Computed values

When Ba3Ge6O12N2 (No. 147) is calculated with r²SCAN with spin–orbit coupling, the r2SCAN gap with the coupling is 3.89 eV.
When K3TeF7 (No. 8) is calculated with r²SCAN with spin–orbit coupling, the r2SCAN gap with the coupling is 4.63 eV.
When GaAlS3 (No. 11) is calculated with r²SCAN with spin–orbit coupling, the r2SCAN gap with the coupling is 2.06 eV.
When scandium oxyfluoride (ScOF) (No. 92) is calculated with r²SCAN with spin–orbit coupling, the r2SCAN gap with the coupling is 4.79 eV.
When chalcopyrite silver indium diselenide is calculated with r²SCAN with spin–orbit coupling, the r2SCAN gap with the coupling is 0.37 eV. Measurements on AgInSe2 (I-42d) find a band gap of 1.23 eV (approximate).
We ran r²SCAN with spin–orbit coupling on vanadium mononitride (VN) (No. 109) and found that its r2SCAN gap with the coupling is 0.07 eV. As measured, VN (NaCl type, Fm-3m) has a band gap of 0 eV (a metal, no gap).
When Cs2Li2CeO4 (No. 12) is calculated with r²SCAN with spin–orbit coupling, the r2SCAN gap with the coupling is 2.43 eV.
When K2ZnPo2 (Ibam) is calculated with r²SCAN with spin–orbit coupling, the r2SCAN gap with the coupling is 1.17 eV.
When KLi3Pa4O12 (No. 204) is calculated with r²SCAN with spin–orbit coupling, the r2SCAN gap with the coupling is 2.99 eV.
When CdIn4P4Se (No. 160) is calculated with r²SCAN with spin–orbit coupling, the r2SCAN gap with the coupling is 0.88 eV.
When Ca4MgAl2Si3O14 (No. 1) is calculated with r²SCAN with spin–orbit coupling, the r2SCAN gap with the coupling is 5.01 eV.
We ran r²SCAN with spin–orbit coupling on C6H22B10Ge2 (No. 13) and found that its r2SCAN gap with the coupling is 5.14 eV.
We ran r²SCAN with spin–orbit coupling on (NH4)2SO3·H2O (No. 14) and found that its r2SCAN gap with the coupling is 5.27 eV.
We ran r²SCAN with spin–orbit coupling on ScPaSe4 (C2/m) and found that its r2SCAN gap with the coupling is 1.02 eV.
We ran r²SCAN with spin–orbit coupling on C2H8Br2N2Zn (Ima2) and found that its r2SCAN gap with the coupling is 4.73 eV.
When K2NaTlAs2 (Ibam) is calculated with r²SCAN with spin–orbit coupling, the r2SCAN gap with the coupling is 0.69 eV.
When monoclinic NbO(PO4) (P21/c) is calculated with r²SCAN with spin–orbit coupling, the r2SCAN gap with the coupling is 3.09 eV.
We ran r²SCAN with spin–orbit coupling on RbAsPo2 (No. 166) and found that its r2SCAN gap with the coupling is 0.00 eV.
We ran r²SCAN with spin–orbit coupling on SrCaCdBiAs (No. 36) and found that its r2SCAN gap with the coupling is 0.32 eV.
When Cs3TlF6 (I4/mmm) is calculated with r²SCAN with spin–orbit coupling, the r2SCAN gap with the coupling is 3.90 eV.
We ran r²SCAN with spin–orbit coupling on NaRaTiNbO6 (F-43m) and found that its r2SCAN gap with the coupling is 2.02 eV.
When Rb2SrTa2O7 (No. 139) is calculated with r²SCAN with spin–orbit coupling, the r2SCAN gap with the coupling is 2.60 eV.
We ran r²SCAN with spin–orbit coupling on CaSi2B2O8 (No. 2) and found that its r2SCAN gap with the coupling is 6.74 eV.
When C9H8BrIOSe (No. 4) is calculated with r²SCAN with spin–orbit coupling, the r2SCAN gap with the coupling is 2.73 eV.